First-principles data

GGA-PBEsol predicts that cubic MgTiRuIr in F-43m, no. 216 (-1% biaxial strain in the (111) plane) has a near-Fermi-level density of states (DOS, window half-width ≈ 0.2 eV) of 0.698 states/eV per atom, an average vF of 4.427 10⁵ m/s, a strain energy of 3.007 meV/atom and a ⟨σ∥⟩ (tension positive) of -3.451 GPa.
WC predicts that tetragonal TaV2N3 in P4/mmm, no. 123 (on the lattice of TaNb2N3) has a near-Fermi-level density of states (DOS, window half-width ≈ 0.2 eV) of 0.994 states/eV per atom, a spin polarization near EF of -4.39 % and a maximum local spin moment of 0.233 μB.
GGA-PBEsol predicts that hexagonal Mo2InC in P-6m2, no. 187 has a near-Fermi-level density of states (DOS, window half-width ≈ 0.2 eV) of 0.554 states/eV per atom, an average vF of 3.796 10⁵ m/s, a direction-averaged Drude plasma frequency of 4.380 eV, an unscreened plasma energy in the basal plane of 4.853 eV, an intraband plasma energy for polarisation parallel to the c axis of 3.232 eV and a directionally averaged resistivity–mean free path product of 11.23 10⁻¹⁶ Ω m².
DFT-LDA predicts that hexagonal Ti4Mg3 in P6/mmm, no. 191 (on the lattice of Ti4Al3) has a near-Fermi-level density of states (DOS, window half-width ≈ 0.2 eV) of 1.448 states/eV per atom.
PBEsol+SOC predicts that hexagonal YCo3B2 in P6/mmm, no. 191 has a near-Fermi-level density of states (DOS, window half-width ≈ 0.2 eV) of 0.561 states/eV per atom.
DFT-LDA predicts that cubic HfV4W in F-43m, no. 216 has a near-Fermi-level density of states (DOS, window half-width ≈ 0.2 eV) of 1.561 states/eV per atom.
HSE gives tetragonal Au4Zn2Al in I4/mmm, no. 139 a near-Fermi-level density of states (DOS, window half-width ≈ 0.2 eV) of 0.261 states/eV per atom.
PBEsol+D3(BJ) gives Au5AgAl in P4/mmm (remark: doubtful) a near-Fermi-level density of states (DOS, window half-width ≈ 0.2 eV) of 0.326 states/eV per atom.
DFT-LDA gives tetragonal Sc2NbZn in P4/mmm, no. 123 a near-Fermi-level density of states (DOS, window half-width ≈ 0.2 eV) of 0.983 states/eV per atom and an average vF of 2.697 10⁵ m/s.
MS1 gives Nb2TiSiC4 in P3m1 (+0.8% uniaxial strain along [11-20]) a near-Fermi-level density of states (DOS, window half-width ≈ 0.2 eV) of 0.448 states/eV per atom, a strain energy of 0.394 meV/atom and a uniaxial stress σ (positive in tension) of 1.421 GPa.
GGA-PBEsol predicts that monoclinic ZrAg2In in P2/m, no. 10 has a near-Fermi-level density of states (DOS, window half-width ≈ 0.2 eV) of 0.465 states/eV per atom, an average vF of 5.312 10⁵ m/s, a direction-averaged Drude plasma frequency of 4.904 eV and a directionally averaged resistivity–mean free path product of 14.00 10⁻¹⁶ Ω m².
HISS+SOC gives tetragonal Y3Au2Ag in P4/mmm, no. 123 a near-Fermi-level density of states (DOS, window half-width ≈ 0.2 eV) of 0.468 states/eV per atom.